Simulation summary

Ti6BSi2 (space group P-62m) (under biaxial strain of +2% in the (0001) plane) was studied in PBE, where its lattice strain perpendicular to the (0001) planes equals -1.580 %.

Within PBE, Ta4WC5 (space group R-3m) (under biaxial strain of -1.5% in the (0001) plane) is found to have a lattice strain perpendicular to the (0001) planes of 1.272 %.

Within PBE, YAuO2 (space group P63/mmc) (under biaxial strain of +1.5% in the (0001) plane) is found to have a lattice strain perpendicular to the (0001) planes of -0.978 %.

PbSbAsO6 (space group P312) (under biaxial strain of +2.4% in the (0001) plane) was studied in PBEsol, where its lattice strain perpendicular to the (0001) planes equals -2.453 %.

hcp Ru (space group P63/mmc) (+1.5% biaxial strain in the (0001) plane) was studied in r2SCAN, where its lattice strain perpendicular to the (0001) planes equals -0.853 %.

Ag2TaNbO6 (space group R3) (under biaxial strain of +1% in the (0001) plane) was studied in PBEsol, where its lattice strain perpendicular to the (0001) planes equals -1.102 %.

Within PBEsol, KNaI2 (space group R-3m) (+3% biaxial strain in the (0001) plane) is found to have a lattice strain perpendicular to the (0001) planes of -3.100 %.

Within rev-vdW-DF2, SnGe4STe4 (space group R3m) (under biaxial strain of +2.4% in the (0001) plane) is found to have a lattice strain perpendicular to the (0001) planes of -2.456 %.

Within rVV10, WMoS2Te2 (space group P-6m2) (under biaxial strain of -0.8% in the (0001) plane) is found to have a lattice strain perpendicular to the (0001) planes of 0.434 %.

Cu2CdSnO4 (space group P-3m1) (under biaxial strain of -0.75% in the (0001) plane) was studied in PBEsol, where its lattice strain perpendicular to the (0001) planes equals 0.570 %.

ZrMoN2 (space group P-3m1) (under biaxial strain of +0.5% in the (0001) plane) was studied in PBEsol, where its lattice strain perpendicular to the (0001) planes equals -0.279 %.

Within PBE, HfZr2Nb2O10 (space group R-3m) (under biaxial strain of +1% in the (0001) plane) is found to have a lattice strain perpendicular to the (0001) planes of -1.389 %.

Within PBE, ordered Sc0.6In0.4N (space group R-3m) (under biaxial strain of -1.5% in the (0001) plane) is found to have a lattice strain perpendicular to the (0001) planes of 0.757 %.

Within PBEsol, Zr4C3N (space group R-3m) (under biaxial strain of -2.25% in the (0001) plane) is found to have a lattice strain perpendicular to the (0001) planes of 1.296 %.

ordered Ga0.5Al0.5N (space group P3m1) (under biaxial strain of +2% in the (0001) plane) was studied in PBE, where its lattice strain perpendicular to the (0001) planes equals -0.989 %.

Bi2RuFeO6 (space group R3) (under biaxial strain of -1.5% in the (0001) plane) was studied in PBE, where its lattice strain perpendicular to the (0001) planes equals 2.364 %.

InAlPAs (space group P3m1) (under biaxial strain of -1.6% in the (0001) plane) was studied in PBE, where its lattice strain perpendicular to the (0001) planes equals 0.784 %.

Within PBE, TiCrAlC (space group P-3m1) (under biaxial strain of -2% in the (0001) plane) is found to have a lattice strain perpendicular to the (0001) planes of 1.306 %.

SnZnS2 (space group R3m) (under biaxial strain of +2.4% in the (0001) plane) was studied in rev-vdW-DF2 (remark: doubtful), where its lattice strain perpendicular to the (0001) planes equals -1.473 %.

Rh2O3 (space group R-3c) (+1% biaxial strain in the (0001) plane) was studied in PBE, where its lattice strain perpendicular to the (0001) planes equals -1.208 %.

Within PBEsol, ordered In0.5Ga1.5O3 (space group R3) (under biaxial strain of -0.8% in the (0001) plane) is found to have a lattice strain perpendicular to the (0001) planes of 0.676 %.

Ga5AlN6 (space group P31m) (under biaxial strain of +1.5% in the (0001) plane) was studied in PBE, where its lattice strain perpendicular to the (0001) planes equals -0.683 %.

Within PBE, hexagonal caesium magnesium chloride (space group P63/mmc) (under biaxial strain of -2.4% in the (0001) plane) is found to have a lattice strain perpendicular to the (0001) planes of 0.404 %.

CoAgCu (space group P3m1) (under biaxial strain of -3% in the (0001) plane) was studied in PBEsol (remark: doubtful), where its lattice strain perpendicular to the (0001) planes equals 2.268 %.

Within PBEsol, LiHg3 (space group P63/mmc) (under biaxial strain of +3.6% in the (0001) plane) is found to have a lattice strain perpendicular to the (0001) planes of -3.931 %.

Nb2CN (space group P3m1) (under biaxial strain of -1.5% in the (0001) plane) was studied in PBEsol, where its lattice strain perpendicular to the (0001) planes equals 1.954 %.

ZrTaNb4N6 (space group P3m1) (under biaxial strain of +0.75% in the (0001) plane) was studied in PBEsol, where its lattice strain perpendicular to the (0001) planes equals -0.386 %.

Within r2SCAN, TaW3Mo2N6 (space group P3m1) (under biaxial strain of -1.6% in the (0001) plane) is found to have a lattice strain perpendicular to the (0001) planes of 1.075 %.

ordered MoS0.5Te1.5 (space group P3m1) (under biaxial strain of -1% in the (0001) plane) was studied in rev-vdW-DF2, where its lattice strain perpendicular to the (0001) planes equals 0.491 %.

W2Mo2S7Te (space group P3m1) (under biaxial strain of +2.25% in the (0001) plane) was studied in PBE+D3(BJ), where its lattice strain perpendicular to the (0001) planes equals -0.733 %.

Ga2AlInO6 (space group R3) (under biaxial strain of -2% in the (0001) plane) was studied in PBE, where its lattice strain perpendicular to the (0001) planes equals 1.468 %.

Within r2SCAN, Nb3MoO6 (space group R3) (under biaxial strain of -0.5% in the (0001) plane) is found to have a lattice strain perpendicular to the (0001) planes of 0.435 %.